Computed values

| Compound | Symmetry | System | Theory | Result |
|---|---|---|---|---|
| Au1 Ba1 Ge1 | P6_3/mmc | 197Au nuclear gamma resonance (NGR) spectrum | r2SCAN | QS(Au) 3.26 mm/s; EFG V_zz (Au) 30.7 ×10²¹ V/m²; EFG asymmetry (Au) 0.00 |
| BaLaAuTeS2 | Cmcm | 197Au Mössbauer spectrum | r2SCAN+rVV10 | QS(Au) 0.92 mm/s; EFG V_zz (Au) 8.22 ×10²¹ V/m²; EFG asymmetry (Au) 0.57 |
| Au1 Mg4 Pd2 Rh1 | R-3m | 197Au nuclear gamma resonance (NGR) spectrum | r2SCAN | QS(Au) 0.25 mm/s; EFG V_zz (Au) 2.35 ×10²¹ V/m²; EFG asymmetry (Au) 0.00 |
| Au6 Mg1 Zn8 | R-3 | 197Au nuclear gamma resonance (NGR) spectrum | r2SCAN | QS(Au) -1.10 mm/s; EFG V_zz (Au) -10.2 ×10²¹ V/m²; EFG asymmetry (Au) 0.33 |
| La3Au2In | P4/mmm | 197Au Mössbauer spectrum | r2SCAN | QS(Au) 0.19 mm/s; EFG V_zz (Au) 1.83 ×10²¹ V/m²; EFG asymmetry (Au) 0.00 |
| Ag1 Au1 Cl2 I2 | C2/c | 197Au nuclear gamma resonance (NGR) spectrum | r2SCAN+rVV10 | QS(Au) -0.72 mm/s; EFG V_zz (Au) -6.77 ×10²¹ V/m²; EFG asymmetry (Au) 0.16 |
| Co3 Ir1 Zr4 | Pmmm | 193Ir nuclear gamma resonance (NGR) spectrum | r2SCAN | QS(Ir) 2.40 mm/s; EFG V_zz (Ir) 15.3 ×10²¹ V/m²; EFG asymmetry (Ir) 0.28 |
| MnFe2Ir | P4/mmm | 193Ir Mössbauer spectrum | r2SCAN | QS(Ir) -2.18 mm/s; EFG V_zz (Ir) -14.1 ×10²¹ V/m²; EFG asymmetry (Ir) 0.00 |
| Au1 N1 Sc3 | R-3c | 197Au nuclear gamma resonance (NGR) spectrum | r2SCAN | QS(Au) -1.41 mm/s; EFG V_zz (Au) -13.3 ×10²¹ V/m²; EFG asymmetry (Au) 0.00 |
| Au3 Ir2 La6 Pt1 | C2/m | 193Ir nuclear gamma resonance (NGR) spectrum | r2SCAN | QS(Ir) -0.86 mm/s; EFG V_zz (Ir) -5.52 ×10²¹ V/m²; EFG asymmetry (Ir) 0.15 |
| Au1 Ru1 Sc2 | P4/mmm | 197Au nuclear gamma resonance (NGR) spectrum | r2SCAN | QS(Au) -1.27 mm/s; EFG V_zz (Au) -12.0 ×10²¹ V/m²; EFG asymmetry (Au) 0.00 |
| LaIrIn4 | Pmma | 193Ir Mössbauer spectrum | r2SCAN | QS(Ir) -1.09 mm/s; EFG V_zz (Ir) -7.00 ×10²¹ V/m²; EFG asymmetry (Ir) 0.25 |
| Ba12IrAu6 | R-3 | 193Ir Mössbauer spectrum | r2SCAN | QS(Ir) -1.09 mm/s; EFG V_zz (Ir) -7.10 ×10²¹ V/m²; EFG asymmetry (Ir) 0.00 |
| Au1 Ge2 La2 Zn1 | Pmm2 | 197Au nuclear gamma resonance (NGR) spectrum | r2SCAN | QS(Au) 3.77 mm/s; EFG V_zz (Au) 35.5 ×10²¹ V/m²; EFG asymmetry (Au) 0.09 |
| Au1 Ga3 Sc4 | Pmm2 | 197Au nuclear gamma resonance (NGR) spectrum | r2SCAN | QS(Au) 2.59 mm/s; EFG V_zz (Au) 24.0 ×10²¹ V/m²; EFG asymmetry (Au) 0.32 |
| Au1 Ca3 Pd8 | R3m | 197Au nuclear gamma resonance (NGR) spectrum | r2SCAN | QS(Au) -0.24 mm/s; EFG V_zz (Au) -2.31 ×10²¹ V/m²; EFG asymmetry (Au) 0.00 |
| Ir2 La4 S1 | C2/m | 193Ir nuclear gamma resonance (NGR) spectrum | r2SCAN | QS(Ir) -1.25 mm/s; EFG V_zz (Ir) -8.08 ×10²¹ V/m²; EFG asymmetry (Ir) 0.21 |
| Au2 U1 | P6/mmm | 197Au nuclear gamma resonance (NGR) spectrum | r2SCAN | QS(Au) 3.72 mm/s; EFG V_zz (Au) 35.0 ×10²¹ V/m²; EFG asymmetry (Au) 0.06 |
| Ir2 La3 | P-3m1 | 193Ir nuclear gamma resonance (NGR) spectrum | r2SCAN | QS(Ir) -2.38 mm/s; EFG V_zz (Ir) -15.4 ×10²¹ V/m²; EFG asymmetry (Ir) 0.00 |
| TaRuIrGa | I-4m2 | 193Ir Mössbauer spectrum | r2SCAN | QS(Ir) 1.80 mm/s; EFG V_zz (Ir) 11.7 ×10²¹ V/m²; EFG asymmetry (Ir) 0.00 |
| Fe4 Ir1 Zr5 | P4/mmm | 193Ir nuclear gamma resonance (NGR) spectrum | r2SCAN | QS(Ir) -1.99 mm/s; EFG V_zz (Ir) -12.9 ×10²¹ V/m²; EFG asymmetry (Ir) 0.00 |
| Au1 Hf5 Ru4 | P4/mmm | 197Au nuclear gamma resonance (NGR) spectrum | r2SCAN | QS(Au) 0.29 mm/s; EFG V_zz (Au) 2.72 ×10²¹ V/m²; EFG asymmetry (Au) 0.00 |
| Au1 Pd2 Pt3 | C2/m | 197Au nuclear gamma resonance (NGR) spectrum | r2SCAN | QS(Au) 0.12 mm/s; EFG V_zz (Au) 1.12 ×10²¹ V/m²; EFG asymmetry (Au) 0.46 |
| Al1 Ir2 Mg1 | P4/mmm | 193Ir nuclear gamma resonance (NGR) spectrum | r2SCAN | QS(Ir) 0.10 mm/s; EFG V_zz (Ir) 0.67 ×10²¹ V/m²; EFG asymmetry (Ir) 0.27 |
| Au1 Y1 Zn3 | Cmcm | 197Au nuclear gamma resonance (NGR) spectrum | r2SCAN | QS(Au) -1.08 mm/s; EFG V_zz (Au) -9.90 ×10²¹ V/m²; EFG asymmetry (Au) 0.39 |
| Au1 La2 Ni1 Zn1 | P2_1/m | 197Au nuclear gamma resonance (NGR) spectrum | r2SCAN | QS(Au) 2.35 mm/s; EFG V_zz (Au) 21.7 ×10²¹ V/m²; EFG asymmetry (Au) 0.37 |
| Cu2AuAl | I4/mmm | 197Au Mössbauer spectrum | r2SCAN | QS(Au) -1.91 mm/s; EFG V_zz (Au) -18.0 ×10²¹ V/m²; EFG asymmetry (Au) 0.00 |
| Au1 Ga2 Zn1 | P2_1/m | 197Au nuclear gamma resonance (NGR) spectrum | r2SCAN | QS(Au) 0.73 mm/s; EFG V_zz (Au) 6.68 ×10²¹ V/m²; EFG asymmetry (Au) 0.41 |
| Ir1 Mg4 Zn2 | R-3m | 193Ir nuclear gamma resonance (NGR) spectrum | r2SCAN | QS(Ir) 0.14 mm/s |
| Ag1 Au4 Zn2 | I4/mmm | 197Au nuclear gamma resonance (NGR) spectrum | r2SCAN | QS(Au) 2.20 mm/s; EFG V_zz (Au) 19.5 ×10²¹ V/m²; EFG asymmetry (Au) 0.62 |